Formula  Symmetry  System  Theory  Remark  Surface energy [J/m2]
tetragonal CrBaO4  I4_1/amd  (110) surface plane, 5.6 Å thick film  SCAN+rVV10  doubtful: it includes the strain energy of another functional's geometry  0.5
tetragonal NbYSi  P4/nmm  (100) surface plane, 9.9 Å thick film  SOGGA  doubtful: it includes the strain energy of another functional's geometry  2.1
orthorhombic Cu2SiS3  Cmc2_1  (100) surface plane, 10.8 Å thick film  HSE06 hybrid DFT  -  0.2
tetragonal Al2Cu2Ca  P4/nmm  (100) surface plane, 8.3 Å thick film  MS-PBEl  doubtful: it includes the strain energy of another functional's geometry  1.1
monoclinic NbTaGe4  C2/m  (100) surface plane, 8.5 Å thick film  r2SCAN meta-GGA  -  1.3
orthorhombic Al5Fe  Pmma  (001) surface plane, 20.8 Å thick film  DFT-LDA  doubtful: it includes the strain energy of another functional's geometry  1.5
monoclinic Al3Cu7  C2/m  (110) surface plane, 10.7 Å thick film  DFT (PBEsol)  -  1.8
AuGaSe2  Pna21  (100) surface, 10.1 Å film  optB86b-vdW  doubtful: it includes the strain energy of another functional's geometry  0.4
rhombohedral Ni2IrLa  R3m  (11-20) surface plane, 6.3 Å thick film  PET-OMat-S (machine-learned potential)  -  1.5
orthorhombic AlIn2NP2  Imm2  (010) surface plane, 3.9 Å thick film  r2SCAN meta-GGA  -  0.7
rhombohedral PbCsAs  R3m  (010) surface plane, 19.6 Å thick film  r²SCAN+rVV10  -  0.4
tetragonal AgCoZr4  P4/mmm  (110) surface plane, 9.0 Å thick film  HSE12s  doubtful: it includes the strain energy of another functional's geometry  1.9
Sc5Bi4Te  I4/m  (100) surface, 9.3 Å film  N12  doubtful: it includes the strain energy of another functional's geometry  0.7
trigonal In4NP3  P3m1  (11-20) surface plane, 4.0 Å thick film  PET-OMat-S+D3(BJ) (machine-learned potential)  -  0.6
monoclinic GaSn2CuO4  C2/m  (100) surface plane, 11.3 Å thick film  SevenNet-l3i5 (machine-learned potential)  -  0.2
rhombohedral PtFe3  R-3m  (0001) surface plane, 4.3 Å thick film  DFT (PBEsol)  -  2.5
Ru  R-3m  (11-20) surface, 6.7 Å film  AM05  doubtful: it includes the strain energy of another functional's geometry  3.7
Cu2AlBSe4  I-4  (100) surface, 5.4 Å film  PET-MAD-S 1.6 (machine-learned potential)  doubtful: the cells may differ in a second way, such as a distortion that only some of them made, so their differences needn't come from the stated change  0.7
rhombohedral RuAg  R-3m  (11-20) surface plane, 6.8 Å thick film  DFT (PBEsol)  -  1.8
orthorhombic Ni5Mn  Cmmm  (010) surface plane, 10.5 Å thick film  r2SCAN meta-GGA  doubtful  2.5
orthorhombic AlTi2  Pnma  (100) surface plane, 10.2 Å thick film  r²SCAN+D3(BJ)  -  2.5
tetragonal Ru3Nb2Y  P4/mmm  (110) surface plane, 8.9 Å thick film  MS1  doubtful: it includes the strain energy of another functional's geometry  2.0
orthorhombic Mo2WTa  Immm  (010) surface plane, 6.7 Å thick film  rMS-RPBEl  doubtful: it includes the strain energy of another functional's geometry  3.2
PuOs2Si2  I4/mmm  (100) surface, 4.1 Å film  DFT-LDA  -  2.5
rhombohedral CuAg4S2  R-3m  (0001) surface plane, 21.3 Å thick film  DFT-LDA  doubtful: it includes the strain energy of another functional's geometry  0.3
tetragonal RhNbZr2  P4/mmm  (110) surface plane, 7.0 Å thick film  DFT (PBEsol)  -  2.1
Ge3C2  Imm2  (110) surface, 8.1 Å film  r²SCAN+SOC  doubtful: it includes the strain energy of another functional's geometry  1.8
hexagonal Pt2YGe  P6_3/mmc  (10-10) surface plane, 15.0 Å thick film  r²SCAN+SOC  doubtful: it includes the strain energy of another functional's geometry  1.8
hexagonal Cu3Co2Zr3  P-62m  (10-10) surface plane, 5.7 Å thick film  MACE-MPA-0 (machine-learned potential)  -  2.1
tetragonal AlCoIrTi  P4mm  (110) surface plane, 8.5 Å thick film  HSE03  doubtful: it includes the strain energy of another functional's geometry  1.7
monoclinic V2Ta3C5  C2/m  (100) surface plane, 17.7 Å thick film  r²SCAN+SOC  doubtful: it includes the strain energy of another functional's geometry  3.3
monoclinic CoRh4  C2/m  (100) surface plane, 11.4 Å thick film  DFT (PBEsol)  -  2.9